Calculated properties

compound, space group, theory, mean nearest-neighbour (NN) distance of copper for a coordination number of 13 [Å]
V6CuAg3, "Amm2, orthorhombic", r2SCAN, 2.826